Calculated properties

Crystal & Method & Remark & Intrinsic activation energy of the surface step, from the adsorbed reactant [eV] \\
\hline
dissociation of adsorbed SiFN(CH$_3$)$_2$ into SiN(CH$_3$)$_2$* and F* on Si-terminated CoSi$_2$(111) & r2SCAN+rVV10//rev-vdW-DF2 & the same calculation in rev-vdW-DF2 missed its lab check & 0.93 \\